MnTi2Se4 (C2/m), parallel spins by LDA (VWN) => magnetization M 0.50 μ_B/atom